DFT results

## Sc3Ge (P42/n)
r²SCAN results
mean atomic volume: 21.9 Å³ per atom

## Hf2ZrN2 (R-3m)
r2SCAN+rVV10 results
mean atomic volume: 14.0 Å³ per atom

## Ba2CuScO4 (P4/mmm)
r²SCAN results
mean atomic volume: 17.0 Å³ per atom

## HfSnF6 (Fm-3m)
r2SCAN0 results
mean atomic volume: 21.2 Å³ per atom

## Ni21In2P6 (Fm-3m)
r²SCAN results
mean atomic volume: 11.5 Å³ per atom

## Ba2VN3(010) surface (Cmce)
r²SCAN results
r²SCAN ΔE_ads(H): -0.37 eV
r²SCAN ΔE_ads(S): -1.61 eV
hydrogen adsorption energy minus sulfur adsorption energy with the r2SCAN meta-GGA functional: 1.24 eV

## LiMgInO3 (Imm2)
r2SCAN+rVV10 results
mean atomic volume: 10.1 Å³ per atom

## K2MgGeTe4 (I-42m)
r2SCAN+rVV10 results
calculated density: 4.36 g/cm3
decomposition energy (negative if stable): -28 meV per atom
cohesive energy per atom: 3.06 eV atom⁻¹

## Zn2TaN3 (Cmc21), interstitial Li
the study of a defect (r2SCAN, against HSE06's band edges, with one trapped carrier's self-interaction removed) results
E_form (mid-gap Fermi level, growth conditions favoring the defect): 1.32 eV
ΔEf of the interstitial (EF at mid-gap, μ of the pure element): -0.20 eV

## MgNiIr(211) surface (Imma)
r²SCAN results
γ_surf: 1.92 J m⁻²

## Zr2CAs (P63/mmc)
r²SCAN results
calculated density: 6.78 g/cm3
decomposition energy (negative if stable): 29 meV per atom
cohesive energy per atom: 6.60 eV atom⁻¹
electronic density of states at the Fermi level N(EF): 0.51 per eV per atom

## LuY7Cr8Te8O48 (P-1)
r2SCAN+U results
G: 81 GPa
Young's modulus (Y): 208 GPa